## gas-phase reaction BiCl2(NEt2) → BiCl2 + NEt2
a collision-limit estimate on CCSD(T)//PBE0-D3(BJ) results
remark: not checked against measurements
log10 of an upper bound on the high-pressure rate constant in s⁻¹ (200 °C): -2.0
log10 of an upper bound on the high-pressure rate constant in s⁻¹ (300 °C): 1.8
log10 of an upper bound on the high-pressure rate constant in s⁻¹ (400 °C): 4.4

## gas-phase reaction RuCp(SiH3)(CO)2 → Ru(SiH3)(CO)2 + Cp
a collision-limit estimate on ωB97M-V//PBE0-D3(BJ) results
remark: not checked against measurements; unsure, as CCSD(T) disagrees
log10 of an upper bound on the high-pressure rate constant in s⁻¹ (200 °C): -28.7
log10 of an upper bound on the high-pressure rate constant in s⁻¹ (300 °C): -20.0
log10 of an upper bound on the high-pressure rate constant in s⁻¹ (400 °C): -13.9

## gas-phase reaction SiF(OMe)3 → SiF(OMe)2 + OMe
a collision-limit estimate on PBE0-D3(BJ) results
remark: not checked against measurements
log10 of an upper bound on the high-pressure rate constant in s⁻¹ (200 °C): -33.9
log10 of an upper bound on the high-pressure rate constant in s⁻¹ (300 °C): -24.5
log10 of an upper bound on the high-pressure rate constant in s⁻¹ (400 °C): -17.9

## the gas-phase reaction SnMe2(OMe)2 → SnMe2(OMe) + OMe
a collision-limit estimate on CCSD(T)//PBE0-D3(BJ) results
remark: not checked against measurements
log10 of an upper bound on the high-pressure rate constant in s⁻¹ (200 °C): -19.2
log10 of an upper bound on the high-pressure rate constant in s⁻¹ (300 °C): -12.4
log10 of an upper bound on the high-pressure rate constant in s⁻¹ (400 °C): -7.7

## gas-phase reaction TaHF4 → TaHF3 + F
a collision-limit estimate on CCSD(T)//PBE0-D3(BJ) results
remark: not checked against measurements
log10 of an upper bound on the high-pressure rate constant in s⁻¹ (200 °C): -47.3
log10 of an upper bound on the high-pressure rate constant in s⁻¹ (300 °C): -35.9
log10 of an upper bound on the high-pressure rate constant in s⁻¹ (400 °C): -28.0

## gas-phase reaction Zn(iPrCp)2 → Zn(iPrCp) + iPrCp
a collision-limit estimate on CCSD(T)//PBE0-D3(BJ) results
remark: not checked against measurements
log10 of an upper bound on the high-pressure rate constant in s⁻¹ (200 °C): -8.0
log10 of an upper bound on the high-pressure rate constant in s⁻¹ (300 °C): -2.8
log10 of an upper bound on the high-pressure rate constant in s⁻¹ (400 °C): 0.9

## gas-phase reaction Cr(CO)5(PMe3) → Cr(CO)5 + PMe3
a collision-limit estimate on ωB97M(2)//PBE0-D3(BJ) results
remark: not checked against measurements
log10 of an upper bound on the high-pressure rate constant in s⁻¹ (200 °C): -7.0
log10 of an upper bound on the high-pressure rate constant in s⁻¹ (300 °C): -2.5
log10 of an upper bound on the high-pressure rate constant in s⁻¹ (400 °C): 0.6

## gas-phase reaction Ru(CO)4(NCMe) → Ru(CO)4 + MeCN, NCMe: acetonitrile
a collision-limit estimate on CCSD(T)//PBE0-D3(BJ) results
remark: not checked against measurements
log10 of an upper bound on the high-pressure rate constant in s⁻¹ (200 °C): 9.2
log10 of an upper bound on the high-pressure rate constant in s⁻¹ (300 °C): 10.7
log10 of an upper bound on the high-pressure rate constant in s⁻¹ (400 °C): 11.8